Calculated properties

Au1 Ba1 Sb1 (space group No. 194) by r2SCAN+rVV10 -> formation energy from the elements -1.06 eV atom⁻¹
CsZn2AlS4 (space group Ima2) by r2SCAN+rVV10 -> formation energy from the elements -1.18 eV atom⁻¹